Simulation summary

ordered Hf₀.₅Zr₀.₅O₂ in Pc, no. 7, defect pair of gallium replacing hafnium and the hydrogen interstitial (Ga_Hf–Hᵢ), ordered alloy, lowest-energy configuration for each charge state by HSE06 (remark: not checked against measurements) -> relaxation volume in charge state 0 1.2 Å³, dE_f/dε for biaxial strain in the (001) plane, tension positive, q = 0 4 meV/%, strain coefficient of the formation energy for uniaxial stress along [100], tension positive, charge state q = 0 -59 meV/%
theta-Al2O3 in C2/m, Zn on Al's site next to a vacancy of Al, in the lowest form on its migration path by PBEsol (remark: the pair may not be bound; a rival form or path lies close; not checked against measurements) -> defect relaxation volume in charge state -4 at E_F = E_VBM 5.8 Å³, relaxation volume at charge -4, Fermi level at the bottom of the conduction band -22.9 Å³
beta-Si3N4 in P63/m, Hf on Si's site next to interstitial O, in its lowest form at each charge by HSE06 (remark: not checked against measurements) -> defect relaxation volume in charge state -2 at E_F = E_VBM 14.8 Å³, relaxation volume at charge -2, Fermi level at the bottom of the conduction band 10.4 Å³, dE_f/dε_∥ ((001) biaxial strain, tension positive, charge state -2, E_F = E_VBM) -340 meV/%, rate of change of the formation energy with uniaxial-stress tensile strain along [100], q = -2, Fermi energy at the valence band edge, lowest value over orientations -222 meV/%, maximum strain derivative of the defect formation energy over orientations, uniaxial tension along [100], charge state -2, Fermi level at the VBM 13 meV/%
monoclinic HfO2 in P21/c, Sn on Hf's site next to W on Hf's site, in its lowest form at each charge by HSE06 (remark: not checked against measurements) -> relaxation volume in charge state 0 -2.8 Å³
zinc-blende GaP in F4̄3m, no. 216, niobium replacing gallium (Nb_Ga), ground-state configuration in each charge state by r2SCAN (remark: not checked against measurements) -> defect relaxation volume in charge state +1 at E_F = E_VBM 9.0 Å³, relaxation volume at charge +1, Fermi level at the bottom of the conduction band 5.9 Å³, lower bound over defect orientations of the formation energy change per unit tensile biaxial strain in the (001) plane, charge +1, Fermi level at VBM -68 meV/%, largest (most positive) strain derivative of the formation energy among defect orientations, (001) biaxial tension, charge state +1, Fermi level at the valence band maximum -34 meV/%, rate of change of the formation energy with uniaxial-stress tensile strain along [110], q = +1, Fermi energy at the valence band edge, lowest value over orientations -33 meV/%, maximum strain derivative of the defect formation energy over orientations, uniaxial tension along [110], charge state +1, Fermi level at the VBM -17 meV/%
hafnon (HfSiO₄), defect pair of carbon replacing oxygen and an oxygen monovacancy (C_O–V_O), most stable configuration on the diffusion path by HSE06 (remark: a rival form or path lies close; not checked against measurements) -> defect relaxation volume in charge state -2 at E_F = E_VBM 5.3 Å³, relaxation volume at charge -2, Fermi level at the bottom of the conduction band -2.6 Å³
c-BN, chromium interstitial (Crᵢ), most stable configuration on the diffusion path by HSE06 (remark: not checked against measurements) -> relaxation volume in charge state 0 16.4 Å³
zinc-blende InP, rhodium replacing indium (Rh_In), ground-state configuration in each charge state by DD-r2SCAN -> defect relaxation volume in charge state -1 at E_F = E_VBM -13.9 Å³, relaxation volume at charge -1, Fermi level at the bottom of the conduction band -27.9 Å³, dE_f/dε_∥ ((001) biaxial strain, tension positive, charge state -1, E_F = E_VBM) 56 meV/%, dE^f/dε under [110] uniaxial tension, charge state -1, E_F = E_V 28 meV/%
fluorite CaF₂, defect pair of sodium replacing calcium and a fluorine interstitial (Na_Ca–Fᵢ), ground-state configuration in each charge state by r2SCAN (remark: not checked against measurements) -> defect relaxation volume in charge state +1 at E_F = E_VBM 14.2 Å³, relaxation volume at charge +1, Fermi level at the bottom of the conduction band 25.0 Å³
titanium aluminum nitride (Ti₂AlN) in P6₃/mmc, no. 194, one F atom captured by the Ti monovacancy, F coordinated by 1 Al and 2 Ti by r2SCAN (remark: rough, from a coarse k-mesh) -> relaxation volume ΔV_rel 4.1 Å³
rutile SnO₂, gold interstitial (Auᵢ), most stable configuration on the diffusion path by r2SCAN (remark: not checked against measurements) -> defect relaxation volume in charge state +1 at E_F = E_VBM 17.5 Å³, relaxation volume at charge +1, Fermi level at the bottom of the conduction band 26.1 Å³
ZrSiO4 in I41/amd, F on O's site next to a vacancy of O, in its lowest form at each charge by r2SCAN (remark: not checked against measurements) -> defect relaxation volume in charge state +1 at E_F = E_VBM -2.7 Å³, relaxation volume at charge +1, Fermi level at the bottom of the conduction band 1.8 Å³, dE_f/dε_∥ ((001) biaxial strain, tension positive, charge state +1, E_F = E_VBM) 32 meV/%, rate of change of the formation energy with uniaxial-stress tensile strain along [100], q = +1, Fermi energy at the valence band edge, lowest value over orientations -18 meV/%, maximum strain derivative of the defect formation energy over orientations, uniaxial tension along [100], charge state +1, Fermi level at the VBM 49 meV/%